Computed values

- KH<sub>2</sub>PO<sub>3</sub>S (Cm), +2% isotropic strain within the (001) plane: PBEsol longest H–neighbour distance in the first coordination sphere 1.051 Å, relative change in the (001) interplanar spacing -0.945 %
- C<sub>13</sub>H<sub>12</sub>N<sub>2</sub>O<sub>2</sub> (P-1): rVV10 longest H–neighbour distance in the first coordination sphere 1.100 Å
- C<sub>9</sub>H<sub>7</sub>As<sub>3</sub> (P-1), at 1 GPa: r2SCAN+D3(BJ) longest H–neighbour distance in the first coordination sphere 1.089 Å, volumetric strain -9.891 %
- CsH<sub>5</sub>P<sub>2</sub>O<sub>8</sub> (P-1), -1.5% isotropic strain within the (100) plane: r2SCAN longest H–neighbour distance in the first coordination sphere 1.051 Å
- C<sub>4</sub>H<sub>11</sub>NO<sub>2</sub>Te (Pmn2<sub>1</sub>), at 3 GPa: r2SCAN+D3(BJ) longest H–neighbour distance in the first coordination sphere 1.095 Å, volumetric strain -14.64 %
- C<sub>18</sub>H<sub>16</sub>N<sub>4</sub>O<sub>2</sub> (P-1), at 6 GPa: r2SCAN+D3(BJ) longest H–neighbour distance in the first coordination sphere 1.089 Å, volumetric strain -18.92 %
- C<sub>18</sub>H<sub>16</sub>N<sub>2</sub>O<sub>4</sub> (P-1), at 4.5 GPa: r2SCAN+D3(BJ) longest H–neighbour distance in the first coordination sphere 1.087 Å, volumetric strain -16.31 %
- C<sub>4</sub>H<sub>6</sub>N<sub>4</sub>O<sub>3</sub>S<sub>2</sub> (P-1), at 2 GPa: HSE06+D3 longest H–neighbour distance in the first coordination sphere 1.092 Å, volumetric strain -9.616 %